{"formula": "TiSiC2", "sg": "R3m, #160", "case": "+2% equibiaxial strain in (0001)", "xc": "rev-vdW-DF2", "calculated minimum direct energy gap [eV]": 1.129}
{"formula": "ordered AlP0.5Sb0.5", "sg": "P3m1, #156", "case": "at 1 GPa", "xc": "hybrid DFT (HSE06)", "calculated minimum direct energy gap [eV]": 0.969}
{"formula": "LaSeO3F", "sg": "P-1, #2", "case": "-4.5% [001] uniaxial strain, lateral dimensions fixed", "xc": "GW (G₀W₀@r²SCAN)", "calculated minimum direct energy gap [eV]": 7.044}
{"formula": "Ca2GeO4 (calcium orthogermanate)", "sg": "Ama2, #40", "xc": "vdW-DF-cx", "calculated minimum direct energy gap [eV]": 3.465}